formula; space group; functional; V/N [Å3/atom]
Hf2GaB6; P6/mmm; LDA+SOC; 9.4
W4Nb3; R-3m; SCAN; 16.5